{"formula": "Mn3NiSi4", "sg": "R3", "xc": "DFT (r2SCAN)", "remark": "doubtful: it includes the strain energy of another functional's geometry", "heat of formation [eV per atom]": -0.32}
{"formula": "MgHf2B6", "sg": "P6/mmm", "xc": "PET-MAD-S 1.6 (machine-learned potential)", "heat of formation [eV per atom]": -0.78}
{"formula": "Al2B4SbPAs4", "sg": "Cm", "xc": "PBEsol+D3(BJ)", "remark": "doubtful: it includes the strain energy of another functional's geometry", "heat of formation [eV per atom]": 0.05}
{"formula": "VRhCoPd", "sg": "Pmmm", "xc": "MS-PBEl", "remark": "doubtful: it includes the strain energy of another functional's geometry", "heat of formation [eV per atom]": -0.30}
{"formula": "CaCoS2O8", "sg": "C2/m", "xc": "hybrid DFT (HSE06)", "heat of formation [eV per atom]": -1.99}
{"formula": "TiPtO4", "sg": "C2/m", "xc": "r2SCAN+D3(BJ)", "heat of formation [eV per atom]": -1.82}
{"formula": "Gd2Mo2O7", "sg": "C2/m", "xc": "DFT (r2SCAN)", "remark": "doubtful: it includes the strain energy of another functional's geometry", "heat of formation [eV per atom]": -2.69}
{"formula": "Ag4In", "sg": "R-3m", "xc": "MACE-MPA-0 (machine-learned potential)", "heat of formation [eV per atom]": 0.03}
{"formula": "TaV2C2", "sg": "R-3m", "xc": "optPBE-vdW", "heat of formation [eV per atom]": -0.57}
{"formula": "WMnFeZn", "sg": "F-43m", "xc": "MACE-MPA-0 (machine-learned potential)", "heat of formation [eV per atom]": 0.07}
{"formula": "ZrNiRh2", "sg": "Pmmm", "xc": "DFT (LDA)", "remark": "doubtful: it includes the strain energy of another functional's geometry", "heat of formation [eV per atom]": -0.62}
{"formula": "C3H5NTe2", "sg": "P-1", "xc": "HSE06+D3(BJ)", "heat of formation [eV per atom]": 0.12}